First-principles data

| Crystal | Case | Theory | Remark | Result |
|---|---|---|---|---|
| α-cristobalite SiO$_{2}$(101) surface with a single-silanol density of 4.9 nm⁻² | reaction O-Hf(NEt2)3* + H2S → O-Hf(NEt2)2(SH)* + HNEt2 (co-reactant's ligand exchange; following O-H* + Hf(NEt2)4 → O-Hf(NEt2)3* + HNEt2; the grafted Hf is bonded to one O and one OH of the surface), slab model with a 1.63 nm² lateral cell | transition-state theory on HSE06-D3(BJ)//r2SCAN+rVV10 | r2SCAN+rVV10 missed its lab check on barriers; a higher saddle may lie on the way; a lower path may exist | log10 r (r in s⁻¹ per free site), from the gas phase at 1 Torr and 100 °C -2.4; log10 r (r in s⁻¹ per free site), from the gas phase at 1 Torr and 200 °C -1.3; log10 r (r in s⁻¹ per free site), from the gas phase at 1 Torr and 300 °C -0.5; log10 r (r in s⁻¹ per free site), from the gas phase at 1 Torr and 400 °C 0.0; log10 k (s⁻¹) for barrier crossing from the adsorbed state, 100 °C 1.4; log10 k (s⁻¹) for barrier crossing from the adsorbed state, 200 °C 3.8 |
| clean GaAs(001)-β2(2×4) | reaction SiH4(g) → SiH3* + H* (dissociative adsorption) at the two atoms of one dimer (bare As and bare As), dimer in the top layer, surface cell of 2.55 nm² | transition-state theory on RPBE//r2SCAN+rVV10 | r2SCAN+rVV10 missed its lab check on barriers; a lower path may exist | log10 r (r in s⁻¹ per free site), from the gas phase at 1 Torr and 400 °C -11.7; log10 r (r in s⁻¹ per free site), from the gas phase at 1 Torr and 550 °C -8.9; log10 r (r in s⁻¹ per free site), from the gas phase at 1 Torr and 700 °C -6.9 |
| H-passivated Si(001)-(2×1) with nonrebonded SB step edges | reaction Si2H6(g) + H* → Si2H5* + H2(g) (exchange with a surface group; the molecule's Si atom gives one of its own H atoms to the leaving group, and takes the surface's) at a surface Si atom at a step's edge, slab model with a 4.73 nm² lateral cell | transition-state theory on ωB97M-V//r2SCAN+rVV10 | not checked against measurements | log10 r (r in s⁻¹ per free site), from the gas phase at 1 Torr and 400 °C -9.8; log10 r (r in s⁻¹ per free site), from the gas phase at 1 Torr and 600 °C -6.6; log10 r (r in s⁻¹ per free site), from the gas phase at 1 Torr and 800 °C -4.5; log10 r (r in s⁻¹ per free site), from the gas phase at 1 Torr and 1000 °C -3.1; log10 k (s⁻¹) for barrier crossing from the adsorbed state, 400 °C -2.5; log10 k (s⁻¹) for barrier crossing from the adsorbed state, 600 °C 1.2 |
| otherwise H-covered diamond(111) | reaction C2H4(g) → C2H4* (addition to dangling bonds; one C atom bonds to the bare site) at a bare C atom, a neighbouring C bears H, 0.88 nm² cell | transition-state theory on RPBE//r2SCAN+rVV10 | r2SCAN+rVV10 missed its lab check on barriers; a barrierless path may exist | log10 r (r in s⁻¹ per free site), from the gas phase at 1 Torr and 700 °C -1.9; log10 r (r in s⁻¹ per free site), from the gas phase at 1 Torr and 900 °C -1.1; log10 r (r in s⁻¹ per free site), from the gas phase at 1 Torr and 1100 °C -0.5 |